Calculated properties

crystal & symmetry & case & method & result \\
\hline
orthorhombic Al$_5$P$_3$S$_3$ & Pmm2 & holes & r2SCAN + spin-orbit coupling & maximum power factor per unit relaxation time (PF/τ) at 300 K 12 ×10¹⁰ W/(m K² s); maximum power factor per unit relaxation time (PF/τ) at 600 K 19 ×10¹⁰ W/(m K² s); maximum power factor per unit relaxation time (PF/τ) at 900 K 23 ×10¹⁰ W/(m K² s) \\
LiNbO2 & R3m & - & r2SCAN & static ε$_r$ 15 \\